DFT results

Formula, Space group, System, Functional, Remark, Result
3C-SiC, "F4̄3m, #216", "gold-on-silicon substitution, 3C polytype, charge -1, spin 1, about C3v symmetry, nucleus: Si with 4 C at 1.82 to 1.90 Å, 3.06 Å from the atom with the most spin, mean of 3 alike", r2SCAN on HSE06 geometries, the ground state is unsure, net spin on the atom (in its Voronoi cell) 0.012 electrons
diamond (C), -, "substitutional arsenic impurity adjacent to a carbon self-interstitial, charge 0, spin 1/2, about Cs symmetry, nucleus: C with 4 C at 1.45 to 1.58 Å, 2.22 Å from the atom with the most spin, mean of 2 alike", r2SCAN on HSE06 geometries, its atoms moved far from the named sites; in a test radical the isotropic part was over 25% off the all-electron value, isotropic ¹³C hyperfine coupling a 70.5 MHz; axial ¹³C hyperfine coupling b (A∥ = a + 2b) 5.63 MHz
aqueous cleavage of the Ge-N bond of Ge(OH)3-NHGeH3 (a cluster model of germanium oxynitride) by H2O2 (keeping its O-O bond), -, "microsolvated by 3 extra waters, 1 mol/L etchant, associative route", PBE0-D3(BJ)/SMD//B3LYP-D4, this method missed its lab check; the change with temperature is unreliable, "log10 of the Eyring rate per bond in s⁻¹ (80 °C, 1 mol/L of etchant) 3.8"
adsorbate-free Mo (110) facet, -, "surface Mo atom (bonded to 10 Mo, and to C of the adsorbate; 0.1 Å above the adsorbate-free surface's top heavy atom) beside intact adsorbed HCHO, areal coverage of 0.89 per square nanometer", r2SCAN+rVV10, -, shortest bond length Mo-Mo 2.68 Å; longest bond length Mo-Mo 3.16 Å; bond length Mo-C (to the adsorbate) 2.45 Å
a-GaZnO (Ga:Zn = 5:1), -, "H atom (neighbours Ga at 1.61 Å (which has 4 O); nearest O at 2.50 and 2.56 Å) at an O vacancy with one H 2.1 Å away (charge -1; as H on metal; the missing O was bonded to 3 Ga; the metals nearest to the vacant site are Ga at 1.5 Å, Ga at 1.6 Å, Ga at 2.1 Å, Ga at 3.2 Å and Zn at 3.3 Å)", DFT (r2SCAN), "such values missed their lab check, which had only other elements; a learned potential made the glass; metals trap two of the electrons", quadrupole coupling C_Q of ²H 0.061 MHz; field-gradient asymmetry η 0.24
gas-phase protolysis Ru(C2H5)Cp(CO)2 + HBr → Ru(C₂H₅)Br(CO)₂ + CpH, -, -, transition-state theory with Eckart tunneling on PBE0-D3(BJ)//ωB97X-D3(BJ), the same calculation in ωB97M-V missed its lab check on rates, "log10 of the rate constant in cm³ molecule⁻¹ s⁻¹ (100 °C, high-pressure limit) -29.3; log10 of the rate constant in cm³ molecule⁻¹ s⁻¹ (200 °C, high-pressure limit) -26.0; log10 of the rate constant in cm³ molecule⁻¹ s⁻¹ (300 °C, high-pressure limit) -23.9; log10 of the rate constant in cm³ molecule⁻¹ s⁻¹ (400 °C, high-pressure limit) -22.3"
elementary step Hf(NH₂)Br₄* → Hf(NH)Br₄* + H* at the Hf/N-terminated (100) surface of HfN, -, -, RPBE//rev-vdW-DF2, -, activation barrier from the adsorbed reactant 1.41 eV
tetragonal HfSiO₄, "I4₁/amd, #141", "fluorine-on-oxygen substitution adjacent to a vacancy on the oxygen sublattice, charge -2, spin 1/2, about Cs symmetry, nucleus: Si with 2 O at 1.75 Å and 1 Hf at 2.51 Å, 2.51 Å from the atom with the most spin", hybrid DFT (HSE06), the isotropic part lacks core polarization, principal ²⁹Si hyperfine value (smallest in size) 43.1 MHz; principal ²⁹Si hyperfine value (middle in size) 89.3 MHz; principal ²⁹Si hyperfine value (largest in size) 102 MHz
cubic BN, "F4̄3m, #216", "beryllium-on-boron substitution adjacent to a vacancy on the nitrogen sublattice, charge +1, spin 1/2, about C3v symmetry, nucleus: B with 3 N at 1.49 Å, with the most spin, mean of 3 alike", hybrid DFT (HSE06), -, quadrupole coupling eQVzz/h of ¹¹B 3.48 MHz; field-gradient asymmetry η 0.03; net spin on the atom (in its Voronoi cell) 0.197 electrons; net s spin on the atom (in its PAW sphere) 0.006 electrons; net p spin on the atom (in its PAW sphere) 0.075 electrons
polar Pca2₁ HfO₂ containing Sr on 6.25% of cation sites together with compensating O-site vacancies on 3.12% of O sites, -, "(001) film, 0% biaxial strain, Hf₃₀Sr₂O₆₂ SQS cell, homogeneous polarization switching via the tetragonal phase", HSE06 on r2SCAN+rVV10 geometries, the tetragonal structure is distorted, calculated band gap (at the transition state) 5.45 eV
α-cristobalite SiO2(101) with 4.9 single silanols per nm², -, "band of the Si-O stretch of OH bonded to Ga and Si (one mode per cell) at the reacting site after the step O-SiMe3* + GaMe3 → O-GaMe2* + SiMe4 (earlier: SiMe3(NMe2) binds at O-H and loses NMe2 as HNMe2), 1.6 nm² cell", rev-vdW-DF2, such values missed their lab check in r2SCAN+rVV10; the product may have lower forms, harmonic wavenumber 833 cm-1
amorphous Ga-Zn oxide (Ga:Zn = 1:5), -, "H atom (neighbours Zn at 1.61 Å (which has 3 O), Ga at 1.72 Å (4 O); nearest O at 2.46 and 2.59 Å) at interstitial H (charge -1; as H on metal; nearest metals Zn at 1.6 Å, Ga at 1.7 Å, Ga at 3.1 Å, Zn at 3.2 Å and Zn at 3.4 Å)", DFT (r2SCAN), "such values missed their lab check, which had only other elements; a learned potential made the glass; usually not the lowest form at this charge", quadrupole coupling C_Q of ²H 0.079 MHz; field-gradient asymmetry η 0.26